crystal  case  theory  remark  log10 of the rate of crossing the barrier in s⁻¹ (from the gas at 1 Torr, per free site, 25 °C)  log10 of the rate of crossing the barrier in s⁻¹ (from the gas at 1 Torr, per free site, 250 °C)  log10 of the rate of crossing the barrier in s⁻¹ (from the gas at 1 Torr, per free site, 600 °C)  log10 of the rate constant of crossing the barrier in s⁻¹ (from the adsorbed state, 25 °C)  log10 of the rate constant of crossing the barrier in s⁻¹ (from the adsorbed state, 250 °C)
H/Si(111) at a coverage of one H on every top-layer Si atom  etch step (*Si)GeH2F + H2O(g) → *SiH + GeH2F(OH)(g) (H2O breaking the last Ge-Si back bond), 1.15 nm² cell  transition-state theory on HSE06-D3(BJ)//r²SCAN+rVV10  r2SCAN+rVV10 missed its lab check on barriers  -21.8  -11.5  -5.8  -16.1  -4.3
α-cristobalite SiO2(101) with 4.9 single silanols per nm²  etch step (*O)2(*S)SiF + H2O(g) → (*O)(*S)SiF(OH) + *OH (H2O breaking the Si-O back bond; S in place of one of the site's O neighbours), 1.63 nm² cell  transition-state theory on RPBE//r²SCAN+rVV10  r2SCAN+rVV10 missed its lab check on barriers  -25.3  -13.7  -7.4  -19.3  -6.0